| Compound | System | Method | ¹⁷O principal hyperfine coupling constant (smallest in magnitude) [MHz] | ¹⁷O HFC principal value A_ii (second largest in magnitude) [MHz] | Oxygen-17 hyperfine interaction tensor eigenvalue farthest from zero [MHz] | Core-polarisation term of the isotropic ¹⁷O HFCC [MHz] |
|---|---|---|---|---|---|---|
| monoclinic hafnium oxide | Cu interstitial defect adjacent to a Si-on-Hf substitution, charge 0, spin 1/2, about C1 symmetry, nucleus: O with 3 Hf at 2.04 to 2.21 Å and 1 Cu at 2.22 Å, 2.22 Å from the atom with the most spin | DFT-HSE06 | -24.5 | -24.6 | -37.2 | 2.87 |